{"formula": "(110) Ti3Cu2Ga surface", "sg": "#123", "case": "7.9 Å slab", "xc": "PET-MAD-S 1.6 (machine-learned potential)", "E_surf [J m-2]": 1.83}
{"formula": "ScAgSe2", "sg": "P212121", "case": "(001) surface, 13.1 Å film", "xc": "PET-OMat-S+D3(BJ) (machine-learned potential)", "E_surf [J m-2]": 0.71}
{"formula": "(10-11) Y4Ir2Pd surface", "sg": "#166", "case": "8.2 Å slab", "xc": "PET-OMat-S (machine-learned potential)", "E_surf [J m-2]": 1.08}
{"formula": "(10-10) Sc3Pt2Ag3 surface", "sg": "#189", "case": "18.8 Å slab", "xc": "r2SCAN+SOC", "remark": "doubtful: it includes the strain energy of another functional's geometry", "E_surf [J m-2]": 1.80}
{"formula": "(110) NbMnIrAl surface", "sg": "#216", "case": "10.7 Å slab", "xc": "hybrid DFT (HSE06)", "remark": "doubtful: it includes the strain energy of another functional's geometry", "E_surf [J m-2]": 1.67}
{"formula": "Li2EuGeS4", "sg": "I-42m", "case": "(100) surface, 16.2 Å film", "xc": "PET-OMat-S (machine-learned potential)", "E_surf [J m-2]": 0.36}
{"formula": "Ba4Ag2N", "sg": "P21/m", "case": "(010) surface, 11.5 Å film", "xc": "PET-OMAD-S (machine-learned potential)", "remark": "doubtful: the cells may differ in a second way, such as a distortion that only some of them made, so their differences needn't come from the stated change", "E_surf [J m-2]": 0.19}
{"formula": "(100) PtPd2Ag6 surface", "sg": "#12", "case": "8.4 Å slab", "xc": "PET-OMat-S (machine-learned potential)", "E_surf [J m-2]": 1.10}
{"formula": "(100) Pb2FeTaO6 surface", "sg": "#87", "case": "11.2 Å slab", "xc": "DFT (PBEsol)", "remark": "not the ground state; doubtful: the cells may differ in a second way, such as a distortion that only some of them made, so their differences needn't come from the stated change", "E_surf [J m-2]": 0.93}
{"formula": "(110) Co6Ni3Cu surface", "sg": "#38", "case": "7.6 Å slab", "xc": "DFT (PBEsol)", "E_surf [J m-2]": 2.81}
{"formula": "(001) KTlCdSnTe4 surface", "sg": "#23", "case": "12.7 Å slab", "xc": "HSEsol", "remark": "doubtful: it includes the strain energy of another functional's geometry", "E_surf [J m-2]": 0.18}
{"formula": "(11-20) MgGeSb2 surface", "sg": "#156", "case": "8.9 Å slab", "xc": "DFT (r2SCAN)", "E_surf [J m-2]": 0.31}